{"formula": "Cu2LaAs2O4Se2", "sg": "C2/m, no. 12", "xc": "DFT-r2SCAN", "reflectivity for light of wavelength 450 nm [%]": 28, "reflectivity for light of wavelength 550 nm [%]": 27, "reflectivity for light of wavelength 633 nm [%]": 29, "reflectivity for light of wavelength 650 nm [%]": 29}